Task: estimate the r2SCAN+rVV10 result for Nb_2/α-cristobalite SiO₂(101), F coverage 4.9 per nm² (lowest heaped or upright form).
Answer: r_min(Nb-Nb) within the cluster 2.08 Å, shortest distance to a surface F atom 2.63 Å, cluster net charge from Bader analysis 0.23 e, Σm_Hirshfeld over the cluster atoms (spin only) 0.1 μB and energy to detach the cluster from the support with its shape held frozen (positive if bound) 0.38 eV